Task: estimate the r²SCAN result for an ordered alloy formed by replacing 1 out of every 8 Ga atoms with Al in GaAs (F-43m) (neutral Ga$_{7}$AlAs$_{8}$ supercell, space group F-43m, uniaxial tension along [111], all other stress components relaxed).
Answer: length of the most stretched Ga–As bond at 12.5% tensile strain 2.735 Å, length of the most stretched Ga–As bond at 15% tensile strain 2.832 Å and length of the most stretched Ga–As bond at 17.5% tensile strain 2.951 Å